Calculations on SrTaNiAs2 (space group I-4m2) with HSE06 yield a density of states within about 0.2 eV of the Fermi energy of 0.530 states/eV per atom.